First-principles data

Ag2Se in P212121, (100) surface, 4.5 Å film; TPSS; electron affinity: 4.06 eV
SrLa, (11-20)-oriented slab, thickness ~12 Å, Ba replacing the outermost Sr atoms; PBE+D4; WF: 2.31 eV